Ag atom inserted into amorphous HfSiO<sub>4</sub>, charge 0, mean over cells; DD-PBE0 on r2SCAN geometries (remark: not checked against measurements; a learned potential made the glass; charge or spin leaves the guest in some cells); E<sub>m</sub> (10 Å, from lowest-energy site): 1.23 eV
AlI<sub>3</sub>(ads) → AlI<sub>2</sub>(ads) + I(ads) over Cp-precovered (3.7 per nm²) Al/Ni-terminated NiAl(110), 1.64 nm² cell; RPBE//rev-vdW-DF2 (remark: the barrier may be too high, as the path starts above the reactants' lowest state; the saddle has no imaginary mode on a rigid slab; any barrier to entering the layer is left out); transition-state energy referenced to the vapour-phase reactant: 1.52 eV
amorphous Ga-Zn oxide (Ga:Zn = 2:1), O atom (bonded to 3 Ga and 1 Zn; 3.74 Å from the defect) at an O vacancy holding two H (charge 0; as two H on metals; the missing O was bonded to 2 Ga and 1 Zn; nearest metals Ga at 1.7 Å, Ga at 1.9 Å, Zn at 2.0 Å, Zn at 3.0 Å and Ga at 3.1 Å); r²SCAN (remark: such values missed their lab check; a learned potential made the glass); nuclear quadrupole coupling constant C_Q of ¹⁷O: 2.07 MHz; quadrupolar asymmetry parameter η<sub>Q</sub>: 0.46
galena (lead sulphide), Au<sub>i</sub>; r2SCAN+rVV10 with HSE06 band edges + a hydrogenic model with r2SCAN's band mass (remark: a lower state may be missing; spin-orbit coupling matters here, and is left out; less sure for a partly filled d or f shell; this method missed its lab check); (+1/0) charge transition level above the VBM: 0.80 eV; (+1/0) charge transition level below the CBM: 0.00 eV
Si–N bond cleavage in the silicon nitride cluster model Si(NH<sub>2</sub>)(OH)<sub>2</sub>-N(SiH<sub>3</sub>)<sub>2</sub> by F⁻ with NH<sub>4</sub>⁺ in aqueous solution, 3 further explicit waters, etchant at 1 mol/L, its parts already together, associative path; PBE0-D3(BJ)/SMD//B3LYP-D4 (remark: this method missed its lab check); free energy of adduct intermediate IM3 with respect to the isolated reactants at 25 °C: 26.0 kJ/mol; fourth transition-state free energy with respect to infinitely separated reactants (silicon–nitrogen bond cleavage, 25 °C): 42.3 kJ/mol; relative free energy of the product complex (PC) at 25 °C, with the sum of the isolated reactants set to zero: -34.3 kJ/mol
a single Ag adatom at a B step (with a triangular microfacet) of Re(0001); transition-state theory on RPBE with r2SCAN+rVV10's prefactor (remark: the same calculation in r2SCAN+rVV10 missed its lab check on barriers); step-edge diffusion hop rate per path along the lower side of the step at 25 °C: 3.9e+06 s⁻¹; step-edge diffusion hop rate per path along the lower side of the step at 100 °C: 5e+07 s⁻¹; step-edge diffusion hop rate per path along the lower side of the step at 250 °C: 9.3e+08 s⁻¹; step-edge diffusion hop rate per path along the lower side of the step at 400 °C: 4.7e+09 s⁻¹
gas-phase protolysis Ru(Me-amd)2(CO)2 + H2O2 → Ru(Me-amd)(OOH)(CO)2 + HMe-amd, HMe-amd: N,N'-dimethylacetamidine, Me-amd: N,N'-dimethylacetamidinate; ωB97X-D3(BJ); ΔS<sub>rxn</sub> at 298 K and 1 bar: 16.8 J/(mol K); change in zero-point energy on reaction: 5.5 kJ/mol
bare wurtzite ZnO(10-10), surface O atom (bonded to 3 Zn, and to Zr of the adsorbate; 0.1 Å below the adsorbate-free surface's top heavy atom) beside the adsorbed product of the step Zr(NMe2)4 → Zr(NMe2)3* + NMe2*, coverage 0.75 per nm²; r2SCAN+rVV10 (remark: the product may have lower forms); minimum bond distance r<sub>min</sub>(O–Zn): 1.98 Å; maximum O–Zn bond length: 2.05 Å; surface–adsorbate O–Zr bond length: 2.11 Å
cubic boron nitride, Ti<sub>B</sub>, charge -1, spin 1, about Td symmetry; HSE; spin population summed over all B atoms: 0.18 electrons; spin population summed over all N atoms: 0.24 electrons; spin population summed over all Ti atoms: 1.58 electrons
(0001)-oriented Co coated with Co by thermal ALD (CoCp(CO)2, then N<sub>2</sub>O), doses: 10 Pa for 2 s then 100 Pa for 10 s, with 5 s purges; a mean-field microkinetic model on rev-vdW-DF2 (worse than guessing on published processes) (remark: this model missed its lab check; may miss an oxide, with no Hubbard U; the model has no sink for the precursor's carbon, so any that stays limits growth; rests on which adsorbates are assumed to crowd each other; the precursor may go on decomposing, so the real window may end far lower; the film may be impure); onset temperature of the ALD window in a scan from 50 to 400 °C: 275 °C
BiSbTe<sub>3</sub> in P2/m, no. 10, Zn<sub>i</sub>, an ordered alloy, in the growth that favours it most, with chemical potentials relative to the elements of -0.85 eV for Zn; r2SCAN+rVV10 with HSE06 band edges (remark: an unsure finite-size correction; a lower state may be missing; not checked against measurements); E<sub>f</sub>(q = +2, E<sub>F</sub> = E<sub>VBM</sub>): 0.45 eV; E<sub>f</sub>(q = 0, E<sub>F</sub> = E<sub>VBM</sub>): 1.22 eV; formation energy for E<sub>F</sub> in the middle of the band gap: 1.06 eV
hydroxylated α-cristobalite SiO<sub>2</sub>(101) (single silanols, 4.9 OH/nm²), Ta atom (in C6H20N4Ta; bonded to 4 N, and to O of the surface) of the adsorbed product of the step O-Ta(NMe2)4* + NH3 → O-Ta(NH2)(NMe2)3* + HNMe2 (earlier: Ta(NMe2)5 binds at O-H and loses NMe2 as HNMe2), coverage 0.61 per nm²; HSE06 ΔSCF on r2SCAN+rVV10 geometries (remark: not checked against measurements; the product may have lower forms; less sure for a transition metal in a compound); Ta 4f7/2 binding-energy shift from the gas-phase Ta(NMe2)5 reference (Ta bonded to 5 N): 1.31 eV
gaseous Zn(dmp)2, name: bis(3-dimethylaminopropyl)zinc; binary-encounter-Bethe (BEB) theory on Hartree-Fock orbitals with an ωB97M-V threshold (remark: not checked against measurements); total electron-impact ionization cross section Q<sub>ion</sub>(50 eV): 31.1 Å²; total electron-impact ionization cross section Q<sub>ion</sub>(70 eV): 33.3 Å²; total electron-impact ionization cross section Q<sub>ion</sub>(100 eV): 32.8 Å²; total electron-impact ionization cross section Q<sub>ion</sub>(200 eV): 26.6 Å²; total electron-impact ionization cross section Q<sub>ion</sub>(500 eV): 16.0 Å²; total electron-impact ionization cross section Q<sub>ion</sub>(1000 eV): 9.83 Å²
the reaction Si2Cl6* → SiCl2SiCl3* + Cl* on Si-terminated IrSi(011) (axes b < a < c) precovered with 7.6 Cl per nm², 1.57 nm² cell; rev-vdW-DF2 (remark: the layer rearranges into a higher form than its reference, and a lower one may exist); Si-Cl bond length in the transition state (breaking bond): 2.35 Å; magnitude of the imaginary frequency at the transition state in the rigid-slab approximation: 65 1/cm; net Bader charge of the adsorbate at the transition state: -0.20 e; zero-point energy contribution to the forward activation barrier: -0.02 eV
vitreous TiO<sub>2</sub>, reaction Ti-O + CH3OH → Ti-OCH3 + H-O of one molecule with one Ti-O bond, at one 1.96 Å bond picked as typical, with the attacked Ti bonded to 6 O, and the leaving O to 3 Ti at angles of 99° and 102° to the bond; PBE0-D3(BJ) on r2SCAN+rVV10 geometries (remark: a learned potential made the glass; the attacked bond doesn't fully break); calculated HOMO–LUMO gap of the transition-state cell at Γ: 4.46 eV; calculated E<sub>g</sub> (supercell, Γ, product state): 4.75 eV
monoclinic ZrO2 in P21/c, Y on Zr's site, charge 0, spin 1/2, about C1 symmetry, nucleus: Zr with 7 O at 2.06 to 2.19 Å, 2.19 Å from the atom with the most spin; r2SCAN on HSE06 geometries (remark: a lower, rearranged state exists); ⁹¹Zr quadrupole coupling constant C<sub>Q</sub>: -24.6 MHz; integrated spin magnetization in the atom's Voronoi volume: -0.016 electrons
Ru(0001) slab with an ordered (2×2) overlayer of O adatoms in threefold hcp positions (¼ monolayer), N atom (bonded to H and 2 C, and to Ru of the surface) of intact adsorbed HNEtMe, coverage 0.99 per nm²; r2SCAN on r2SCAN+rVV10 geometries; net Bader charge of the nitrogen atom in the ground state: -1.12 e; final-state partial charge on N from Bader analysis, including the charge of the core hole: -1.19 e; number of electrons gained by the adsorbate on core-hole formation from Bader analysis, which overestimates the charge transfer: 0.38
clean monoclinic HfO<sub>2</sub>(-111) surface, Si atom (in I3Si; bonded to 3 I, and to O of the surface) of reacted SiI4 (split into I3Si (on Hf and O) and I (on Hf)), coverage 0.76 per nm²; HSE06 ΔSCF on r2SCAN+rVV10 geometries (remark: its lab check passed, but had no case like this; other products may be lower); BE(Si 2p3/2) relative to E<sub>vac</sub> of the surface prior to adsorption (single-line experimental calibration): 108.23 eV
diffusion of the Si self-interstitial along the Σ11 (113)[1-10] symmetric tilt grain boundary in fluorite CoSi2; RPBE (remark: not checked against measurements; may depend on the cell's width; the defect's lowest form includes an antisite, and might come apart); migration barrier in the easiest direction minus the bulk's, plus the segregation energy: -1.63 eV
zb-BeO:Mg with Mg on 8.33% of cation sites, stress-free, one quasi-random Be44Mg4O48 cell; HSE06 on r2SCAN+rVV10 geometries (remark: not checked against measurements); valence-band-edge shift from the wurtzite phase, referenced to the anions: -0.05 eV; CBM relative to wurtzite CBM (aligned at the anions): -0.35 eV
amorphous indium gallium zinc oxide with an atomic ratio of In:Ga:Zn = 2:1:2, Zn atom (bonded to 4 O; 3.88 Å from the defect) at interstitial H (charge -1; as a hydroxyl; nearest metals Zn at 2.6 Å, Zn at 2.7 Å, In at 2.7 Å, Ga at 3.0 Å and Zn at 3.2 Å); LAK on r2SCAN geometries (remark: such values missed their lab check; a learned potential made the glass; it may ionize in a larger cell; metals trap two of the electrons, and in HSE06 such forms are almost never as stable as charge +1; includes a lasting rearrangement of the glass); ⁶⁷Zn quadrupolar coupling constant C_Q: 34.9 MHz
amorphous indium zinc oxide with an atomic In:Zn ratio of 1:5, O atom (bonded to 2 In and 2 Zn at 2.00 to 2.26 Å), defect-free, quenched sample 4; r²SCAN (remark: such values missed their lab check; a learned potential made the glass); nuclear quadrupole coupling constant C_Q of ¹⁷O: -2.70 MHz; quadrupolar asymmetry parameter η<sub>Q</sub>: 0.18
a Si dangling bond (backed by two O and one Si) near the interface of SiO2 on Si(001) (model 2), 0.9 Å into the amorphous SiO2 from interface 1, total charge +1, reaction: Si-H → H in one of that atom's back bonds; HISS (remark: one path at one site in one model; the bonds that change differ from those named; more than one step, with one saddle converged; the same calculation in HSE06 missed its lab check); ΔE<sub>TS</sub> vs. neutral passivated site and a hole at the Si valence band maximum: 2.36 eV
Si<sub>2</sub>H<sub>6</sub>* dissociation to 2 SiH<sub>3</sub>* on NiSi(111) (mixed Ni/Si termination) with a CO coverage of 8.6 nm⁻², 1.16 nm² cell; rev-vdW-DF2 (remark: this method missed its lab check on clean surfaces' barriers; the surface itself rearranges; the saddle has no imaginary mode on a rigid slab; the layer rearranges into a higher form than its reference, and a lower one may exist; DFT didn't follow the whole path); transition-state energy relative to the adsorbed reactant: 1.92 eV